Calculated properties

TiCoNiSi₆ (P3m1) | PET-OMat-S (machine-learned potential) | ΔEf: -0.37 eV/atom